Simulation summary

r2SCAN+U run on CsMnGa₂(PO₄)₃·2H₂O (C2/c, #15) finished: rms displacement at 298 K (Cs, a) = 0.142 Å, rms displacement at 298 K (Cs, b) = 0.105 Å, rms displacement at 298 K (Cs, c) = 0.150 Å, rms displacement at 298 K (Mn, a) = 0.085 Å, rms displacement at 298 K (Mn, b) = 0.087 Å, rms displacement at 298 K (Mn, c) = 0.101 Å
DFT (r2SCAN) run on AgMgP2O7 (C2), at 600 K finished: cubic forces at classical thermal displacements percent of harmonic = 19, four phonon percent of heat carrying phonons scattering = 26, tunnelling percent of conductivity = 32
DFT (r2SCAN) run on CaF2-type Ga₂Pt finished: plasma energy = 8.5 eV, root mean square Fermi speed = 1.16 ×10⁶ m/s, coupling weighted logarithmic mean phonon energy = 8.9 meV, coupling weighted root mean square phonon energy = 13 meV, lambda times mean square phonon energy = 120 meV², phonon energy below which half of lambda lies = 7.4 meV
DFT (r2SCAN) run on AlCuPt₂ (P4/mmm, #123) finished: electron phonon coupling lambda = 0.17, three lowest branches share of lambda = 61 %, superconducting temperature = 0.00 K, superconducting temperature anisotropic = 0.00 K, Sommerfeld coefficient with phonon enhancement = 2.0 mJ/(K² mol of formula units), states of both spins at Fermi level = 0.18 per eV per atom
hybrid DFT (HSE06) run on PdIn6Ga2O8 (Fm-3m) finished: electronic permittivity = 6.09, refractive index = 2.47, birefringence = 0.000, reflectance below the gap = 0.179, electronic polarisability = 37.7 Å³ per formula unit
r2SCAN+U run on MoO₆Zr₂ (P1̄, #2), evaluated at temperature T = 300 K finished: lattice thermal conductivity (a) = 23 W/(m K), lattice thermal conductivity (b) = 14 W/(m K), lattice thermal conductivity (c) = 17 W/(m K)
r2SCAN with spin–orbit coupling run on BaP₃ (P2₁/c, #14), CB electrons finished: Seebeck coefficient at 300 K (doping 1e+18 per cm³) = -646 μV/K, Seebeck coefficient at 300 K (doping 1e+19 per cm³) = -448 μV/K, Seebeck coefficient at 300 K (doping 1e+20 per cm³) = -257 μV/K, Seebeck coefficient at 300 K (doping 1e+21 per cm³) = -93 μV/K
r2SCAN+rVV10 run on F₅O₂Sb₃ (P2/c, #13) finished: calculated least direct gap = 4.09 eV, calculated band gap with spin-orbit coupling = 4.06 eV
DFT (r2SCAN) run on As₂DyNi₄ (P4₂/mnm, #136) finished: resistivity rise at 300 K = 0.36 % per K, resistivity at 77 K = 6.0 μΩ cm, resistivity of 8nm wire along best of three axes at 300 K = 34 μΩ cm, current weighted mean free path at 300 K = 4.7 nm, Drude lifetime at 300 K = 15 fs, electronic thermal conductivity by Wiedemann Franz at 300 K = 18 W/(m K)
DFT (PBEsol) run on RhSe₂ (Pnma, #62) finished: resistivity rise at 300 K = 0.36 % per K, resistivity at 77 K = 16 μΩ cm, resistivity of 8nm wire along best of three axes at 300 K = 140 μΩ cm, current weighted mean free path at 300 K = 5.4 nm, Drude lifetime at 300 K = 18 fs, electronic thermal conductivity by Wiedemann Franz at 300 K = 7.0 W/(m K)
hybrid DFT (HSE06) run on tetragonal LaO₄V, O 1s core-level photoemission finished: binding energy from the valence band top = 526.30 eV
HSE06 with spin–orbit coupling run on O₉P₃Sn (P312, #149), CB electrons finished: Seebeck coefficient at 300 K (doping 1e+18 per cm³) = -522 μV/K, Seebeck coefficient at 300 K (doping 1e+19 per cm³) = -326 μV/K, Seebeck coefficient at 300 K (doping 1e+20 per cm³) = -147 μV/K, Seebeck coefficient at 300 K (doping 1e+21 per cm³) = -23 μV/K